{"formula": "reaction MoCp(CO)2(NO)(g) + 2 HCHO(g) → Mo(s) + CO2(g) + 2 C2H2(g) + HCN(g) + 3 CO(g) + 2 H2(g)", "xc": "r²SCAN+rVV10//rev-vdW-DF2", "remark": "this method missed its lab check, putting depositions too far uphill", "ZPE-uncorrected reaction energy (electronic energies only) [eV]": 6.28, "free energy of reaction, ΔG_r, at 200 °C and a partial pressure of 1 bar for each gas [eV]": 1.52, "free energy of reaction, ΔG_r, at 300 °C and a partial pressure of 1 bar for each gas [eV]": 0.67, "free energy of reaction, ΔG_r, at 400 °C and a partial pressure of 1 bar for each gas [eV]": -0.19}
{"formula": "reaction Rh(CH2CHCH2)(CO)2(g) + 21/2 H2O2(g) → Rh(s) + 5 CO2(g) + 13 H2O(g)", "xc": "optB88-vdW//rev-vdW-DF2", "remark": "this method missed its lab check, putting depositions too far uphill", "ZPE-uncorrected reaction energy (electronic energies only) [eV]": -33.73, "free energy of reaction, ΔG_r, at 200 °C and a partial pressure of 1 bar for each gas [eV]": -37.76, "free energy of reaction, ΔG_r, at 300 °C and a partial pressure of 1 bar for each gas [eV]": -38.57, "free energy of reaction, ΔG_r, at 400 °C and a partial pressure of 1 bar for each gas [eV]": -39.35}
{"formula": "reaction Ir(C2H4)2Cp(g) + 9 HCOOH(g) → Ir(s) + 18 CO(g) + 31/2 H2(g)", "xc": "RPBE//rev-vdW-DF2", "remark": "this method missed its lab check, putting depositions too far uphill", "ZPE-uncorrected reaction energy (electronic energies only) [eV]": 18.02, "free energy of reaction, ΔG_r, at 200 °C and a partial pressure of 1 bar for each gas [eV]": -1.35, "free energy of reaction, ΔG_r, at 300 °C and a partial pressure of 1 bar for each gas [eV]": -4.57, "free energy of reaction, ΔG_r, at 400 °C and a partial pressure of 1 bar for each gas [eV]": -7.81}
{"formula": "the reaction 2 RuAl(s) + Ru(tmm)(CO)3(g) → Al2O3(s) + 3 Ru(s) + 11/2 C(s) + 3/2 CH4(g)", "case": "tmm: trimethylenemethane", "xc": "RPBE//rev-vdW-DF2", "remark": "this method missed its lab check, putting depositions too far uphill", "ZPE-uncorrected reaction energy (electronic energies only) [eV]": -7.97, "free energy of reaction, ΔG_r, at 200 °C and a partial pressure of 1 bar for each gas [eV]": -7.41, "free energy of reaction, ΔG_r, at 300 °C and a partial pressure of 1 bar for each gas [eV]": -7.29, "free energy of reaction, ΔG_r, at 400 °C and a partial pressure of 1 bar for each gas [eV]": -7.16}
{"formula": "reaction TaCl5(g) + 9 SiH2I2(g) → TaSi2(s) + 9/2 SiI4(g) + 5/2 SiCl2(g) + 9 H2(g)", "xc": "r²SCAN+rVV10//rev-vdW-DF2", "remark": "this method missed its lab check, putting depositions too far uphill", "ZPE-uncorrected reaction energy (electronic energies only) [eV]": 2.81, "free energy of reaction, ΔG_r, at 200 °C and a partial pressure of 1 bar for each gas [eV]": -0.23, "free energy of reaction, ΔG_r, at 300 °C and a partial pressure of 1 bar for each gas [eV]": -0.78, "free energy of reaction, ΔG_r, at 400 °C and a partial pressure of 1 bar for each gas [eV]": -1.35}
{"formula": "the reaction Ni(acac)2(g) + 3 H2(g) + 2 SiH4(g) → NiSi2(s) + 5 C2H4(g) + 4 H2O(g)", "case": "acac: acetylacetonate", "xc": "rev-vdW-DF2", "remark": "this method missed its lab check, putting depositions too far uphill", "ZPE-uncorrected reaction energy (electronic energies only) [eV]": -0.81, "free energy of reaction, ΔG_r, at 200 °C and a partial pressure of 1 bar for each gas [eV]": -2.76, "free energy of reaction, ΔG_r, at 300 °C and a partial pressure of 1 bar for each gas [eV]": -3.32, "free energy of reaction, ΔG_r, at 400 °C and a partial pressure of 1 bar for each gas [eV]": -3.85}
{"formula": "reaction RuF5(g) + 5/2 chd(g) → Ru(s) + 5/2 C6H6(g) + 5 HF(g)", "case": "chd: 1,3-cyclohexadiene", "xc": "r²SCAN+rVV10//rev-vdW-DF2", "remark": "this method missed its lab check, putting depositions too far uphill", "ZPE-uncorrected reaction energy (electronic energies only) [eV]": -4.37, "free energy of reaction, ΔG_r, at 200 °C and a partial pressure of 1 bar for each gas [eV]": -6.88, "free energy of reaction, ΔG_r, at 300 °C and a partial pressure of 1 bar for each gas [eV]": -7.37, "free energy of reaction, ΔG_r, at 400 °C and a partial pressure of 1 bar for each gas [eV]": -7.86}
{"formula": "reaction [NiCl2]2(g) + 4 Si2Cl6(g) → Ni2Si(s) + 7 SiCl4(g)", "xc": "optB88-vdW//rev-vdW-DF2", "remark": "this method missed its lab check, putting depositions too far uphill", "ZPE-uncorrected reaction energy (electronic energies only) [eV]": -6.23, "free energy of reaction, ΔG_r, at 200 °C and a partial pressure of 1 bar for each gas [eV]": -6.88, "free energy of reaction, ΔG_r, at 300 °C and a partial pressure of 1 bar for each gas [eV]": -6.98, "free energy of reaction, ΔG_r, at 400 °C and a partial pressure of 1 bar for each gas [eV]": -7.08}
{"formula": "formation of solid MoSi2 from Mo(PF3)6(g), 2 SiCl4(g) and 4 H2(g) with release of 6 PF3(g) and 8 HCl(g)", "xc": "r²SCAN+rVV10//rev-vdW-DF2", "remark": "this method missed its lab check, putting depositions too far uphill", "ZPE-uncorrected reaction energy (electronic energies only) [eV]": 9.17, "free energy of reaction, ΔG_r, at 200 °C and a partial pressure of 1 bar for each gas [eV]": 3.24, "free energy of reaction, ΔG_r, at 300 °C and a partial pressure of 1 bar for each gas [eV]": 2.09, "free energy of reaction, ΔG_r, at 400 °C and a partial pressure of 1 bar for each gas [eV]": 0.96}
{"formula": "the reaction NbCp(CO)4(g) + Si2Cl6(g) + 23/6 H2(g) → NbSi2(s) + 5/3 CH3CCH(g) + 4 CO(g) + 6 HCl(g)", "xc": "optB88-vdW//rev-vdW-DF2", "remark": "this method missed its lab check, putting depositions too far uphill", "ZPE-uncorrected reaction energy (electronic energies only) [eV]": 9.31, "free energy of reaction, ΔG_r, at 200 °C and a partial pressure of 1 bar for each gas [eV]": 4.71, "free energy of reaction, ΔG_r, at 300 °C and a partial pressure of 1 bar for each gas [eV]": 3.80, "free energy of reaction, ΔG_r, at 400 °C and a partial pressure of 1 bar for each gas [eV]": 2.90}
{"formula": "reaction Ti(C6H6)2(g) + 3 Al(C2H5)3(g) → Al3Ti(s) + 2 C6H6(g) + 9 C2H4(g) + 9/2 H2(g)", "xc": "RPBE//rev-vdW-DF2", "remark": "this method missed its lab check, putting depositions too far uphill", "ZPE-uncorrected reaction energy (electronic energies only) [eV]": 4.94, "free energy of reaction, ΔG_r, at 200 °C and a partial pressure of 1 bar for each gas [eV]": -3.26, "free energy of reaction, ΔG_r, at 300 °C and a partial pressure of 1 bar for each gas [eV]": -4.71, "free energy of reaction, ΔG_r, at 400 °C and a partial pressure of 1 bar for each gas [eV]": -6.15}
{"formula": "reaction 6 AlH3(N(CH3)3)(g) + 1/2 [ScBr3]2(g) → Al3Sc(s) + 3 AlBr(g) + 6 N(CH3)3(g) + 9 H2(g)", "xc": "rev-vdW-DF2", "remark": "this method missed its lab check, putting depositions too far uphill", "ZPE-uncorrected reaction energy (electronic energies only) [eV]": 4.67, "free energy of reaction, ΔG_r, at 200 °C and a partial pressure of 1 bar for each gas [eV]": -2.64, "free energy of reaction, ΔG_r, at 300 °C and a partial pressure of 1 bar for each gas [eV]": -4.06, "free energy of reaction, ΔG_r, at 400 °C and a partial pressure of 1 bar for each gas [eV]": -5.48}
{"formula": "reaction Ni(Me-amd)2(g) → Ni(s) + 2 CH3NCCH2(g) + 2 HCN(g) + 3 H2(g)", "case": "Me-amd: N,N'-dimethylacetamidinate", "xc": "rev-vdW-DF2", "remark": "this method missed its lab check, putting depositions too far uphill", "ZPE-uncorrected reaction energy (electronic energies only) [eV]": 6.20, "free energy of reaction, ΔG_r, at 200 °C and a partial pressure of 1 bar for each gas [eV]": 1.07, "free energy of reaction, ΔG_r, at 300 °C and a partial pressure of 1 bar for each gas [eV]": 0.20, "free energy of reaction, ΔG_r, at 400 °C and a partial pressure of 1 bar for each gas [eV]": -0.68}
{"formula": "reaction TiCl4(g) + 3 SiH3N(CH3)2(g) → TiSi(s) + 3 HN(CH3)2(g) + 2 SiCl2(g) + 3 H2(g)", "xc": "rev-vdW-DF2", "remark": "this method missed its lab check, putting depositions too far uphill", "ZPE-uncorrected reaction energy (electronic energies only) [eV]": 3.46, "free energy of reaction, ΔG_r, at 200 °C and a partial pressure of 1 bar for each gas [eV]": 1.05, "free energy of reaction, ΔG_r, at 300 °C and a partial pressure of 1 bar for each gas [eV]": 0.55, "free energy of reaction, ΔG_r, at 400 °C and a partial pressure of 1 bar for each gas [eV]": 0.05}
{"formula": "reaction 3 Ir(CH2CHCH2)(CO)3(g) + 5 SiH4(g) → Ir3Si5(s) + 3 CH3CHCH2(g) + 9 CO(g) + 17/2 H2(g)", "xc": "RPBE//rev-vdW-DF2", "remark": "this method missed its lab check, putting depositions too far uphill", "ZPE-uncorrected reaction energy (electronic energies only) [eV]": -1.02, "free energy of reaction, ΔG_r, at 200 °C and a partial pressure of 1 bar for each gas [eV]": -9.08, "free energy of reaction, ΔG_r, at 300 °C and a partial pressure of 1 bar for each gas [eV]": -10.64, "free energy of reaction, ΔG_r, at 400 °C and a partial pressure of 1 bar for each gas [eV]": -12.20}
{"formula": "reaction Cu(hfac)(vtms)(g) + 3/2 [AlI3]2(g) + 7/2 H2(g) → CuAl2(s) + Al(hfac)I2(g) + vtms(g) + 7 HI(g)", "case": "hfac: hexafluoroacetylacetonate, vtms: vinyltrimethylsilane, SiC5H12", "xc": "r²SCAN+rVV10//rev-vdW-DF2", "remark": "this method missed its lab check, putting depositions too far uphill", "ZPE-uncorrected reaction energy (electronic energies only) [eV]": 5.86, "free energy of reaction, ΔG_r, at 200 °C and a partial pressure of 1 bar for each gas [eV]": 3.38, "free energy of reaction, ΔG_r, at 300 °C and a partial pressure of 1 bar for each gas [eV]": 2.91, "free energy of reaction, ΔG_r, at 400 °C and a partial pressure of 1 bar for each gas [eV]": 2.46}